| compound | system | method | remark | infrared intensity gained (per cell, as that of one line of the same height) [km/mol] |
|---|---|---|---|---|
| otherwise H-terminated Si(001)-2×1 | gain peak (mostly the symmetric Ge-H stretch of GeH3 bonded to Si) in the infrared difference spectrum (after less before, reacting groups only, field normal to the surface, 20 cm-1 line width) of the step Ge2H6(g) → GeH3* + GeH3* (at neighbouring atoms of two dimers in one row (bare Si and bare Ge)), 2.4 nm² supercell | r2SCAN+rVV10 | not checked against measurements; this method's intensities are noisy on Si and Ge, and weak ones by twofold or more; the product may have lower forms | 52 |
| (101) surface of α-cristobalite SiO2 with 4.9 Q³ silanols/nm² | gain peak (mostly the umbrella of CH3 bonded to C) in the infrared difference spectrum (after less before, reacting groups only, field normal to the surface, 20 cm-1 line width) of the step O-H* + Si(nPr)Cl3 → O-Si(nPr)Cl2* + HCl, 1.6 nm² supercell | r2SCAN+rVV10 | not checked against measurements; the product may have lower forms | 1.6 |